formula	symmetry	system	experiment	functional	remark	result
FeNiB8	C2/m, #12	-	-	PBEsol	-	electronic density of states near the Fermi level (within about 0.2 eV) 0.457 states/eV per atom; spin polarisation near the Fermi level -20.38 %; maximum local spin moment 0.428 μB
Sc2MnSe4	Fd-3m	-4.5% uniaxial strain along [001]	-	SevenNet-l3i5 (machine-learned potential)	-	atomic volume 24 Å^3/atom
BaMnSb2	I4/mmm, #139	-	-	MACE-MPA-0 (machine-learned potential)	-	heat of formation -0.5 eV atom⁻¹
Bi4S3Te3	R3m, #160	(0001)-plane biaxial strain: +1%, cell clamped out of plane	-	PBE+D3(BJ)	-	m_e* 0.25 m₀
In2GaAl3N6	P31m, #157	uniaxial strain ε = -1.2% along [0001]	-	RPBE	-	hole eff. mass (directional harmonic avg.) 0.514 m₀
Sc2GaAlO6	P-6m2	+1.6% uniaxial strain along [0001]	-	PBEsol	-	calculated minimum direct energy gap 3.248 eV
InGa2AlO6	R3, #146	-	-	MACE-MPA-0 (machine-learned potential)	-	polycrystalline shear modulus in the Voigt-Reuss-Hill approximation 82.63 GPa; aggregate Young's modulus Y (VRH) 215.9 GPa; single-crystal elastic constant C11 332.0 GPa; single-crystal elastic constant C12 152.4 GPa; single-crystal elastic constant C13 108.4 GPa; single-crystal elastic constant C33 285.4 GPa
NiMo	P4/mmm, #123	-	-	PBE	-	heat of formation 0.0 eV atom⁻¹
PbZnSeTe	R3m	on the lattice of CdZnSeTe	-	LDA	without LO-TO splitting	highest phonon wavenumber at q = 0 (without LO–TO splitting) 250 cm-1
InAu2Sb3	P3m1, #156	-	-	PBEsol	-	atomic volume 29 Å^3/atom
HfGeO4	Pmmn, #59	-	-	HSE06@PBE	-	calculated band-gap energy 3.2 eV
InAl2P3	P3m1	-	-	PET-OMAD-S (machine-learned potential)	-	polycrystalline shear modulus in the Voigt-Reuss-Hill approximation 36.40 GPa; aggregate Young's modulus Y (VRH) 94.16 GPa; single-crystal elastic constant C11 131.4 GPa; single-crystal elastic constant C12 52.06 GPa; single-crystal elastic constant C13 43.01 GPa; single-crystal elastic constant C33 144.8 GPa
TiPtSi	F-43m	-	-	RPBE	-	calculated band-gap energy 0.9 eV
Ti2TaW3	P3m1, #156	+0.8% (0001) biaxial strain	-	EAM (force field)	-	strain energy 2.474 meV/atom; avg. in-plane stress (+ = tension) 2.917 GPa
Ba2ZrTiO6	P4mm, #99	-	-	PBEsol	-	atomic volume 14 Å^3/atom
Mg2Zn	R32, #155	-	-	revPBE	-	atomic volume 20 Å^3/atom
Mn4N	Pm-3m, #221	(111)-plane biaxial strain: +2.4%, cell clamped out of plane	-	PBEsol	doubtful	nearest-neighbor distance averaged over all atoms 2.023 Å; shortest Mn nearest-neighbour distance 1.872 Å; maximum first-shell bond length around manganese 2.668 Å
HfN	P6_3/mmc, #194	-	-	PBEsol	-	electronic density of states near the Fermi level (within about 0.2 eV) 0.267 states/eV per atom
ZrTe2	P-3m1, #164	in the IrTe2 lattice	-	rVV10	-	electronic density of states at the Fermi level N(E_F) 0.360 states/eV per atom; average band velocity magnitude at E_F 3.554 10⁵ m/s
Zr2Al	I4/mcm, #140	-	-	CHGNet 0.3.0 (machine-learned potential)	-	atomic volume 21 Å^3/atom
Sn4TaGe3	P3m1, #156	-	-	rSCAN	doubtful: it includes the strain energy of another functional's geometry	heat of formation 0.4 eV atom⁻¹
MnFe2Pd4Ni5	Pmm2	-	-	PET-OMat-S (machine-learned potential)	-	polycrystalline shear modulus in the Voigt-Reuss-Hill approximation 74.77 GPa; aggregate Young's modulus Y (VRH) 189.8 GPa; isotropic Poisson ratio (VRH) 0.269; v_L (polycrystal) 4.971 km s⁻¹; polycrystalline shear wave velocity 2.793 km s⁻¹; Debye temperature Θ_D from the average sound velocity 395.7 K
Ga3AlP3As	Cm, #8	+3% (010) biaxial strain	-	PBEsol	-	calculated band-gap energy 1.0 eV
WC-type NbN	-	+2% (0001) biaxial strain	unstrained NbN (δ, cubic, Fm-3m): band gap = 0 eV (a metal, no gap)	LDA+SOC	-	calculated band-gap energy 0.0 eV
Pt2TiSi	Pmc2_1, #26	-	-	PBE	-	calculated band-gap energy 0.0 eV
BaAlSiH	P3m1, #156	+0.5% (0001) biaxial strain	-	PBE	doubtful	static dielectric constant 20
NbWS2Se2	-	two-dimensional crystal	-	PBEsol	doubtful	vacuum work function 5.8 eV
Mg3Zn3SSe5	P3m1, #156	in the Cd3Zn3SSe5 lattice	-	PBE	-	m_e* 0.16 m₀
AlBNP	P-6m2, #187	-	-	PBE+D3	-	atomic volume 15 Å^3/atom
TlGaSeTe	Fmmm, #69	-	-	MACE-MPA-0 (machine-learned potential)	without LO-TO splitting	highest phonon wavenumber at q = 0 (without LO–TO splitting) 233 cm-1
8H-ZnS	P63mc	-	band gap = 3.83 eV (8H)	LDA	-	calculated band-gap energy 2.2 eV
NbW4Ge3Si7	Cm	-	-	PBEsol	-	electronic density of states near the Fermi level (within about 0.4 eV) 0.246 states/eV per atom